Computed values

Within r2SCAN meta-GGA, the neutral Bi self-interstitial (Biᵢ) in AgBiPd₆ [P4/mmm, #123] (32-atom cell, chemical potentials of the pure elements) (remark: doubtful) is found to have an E_form of 3.3 eV.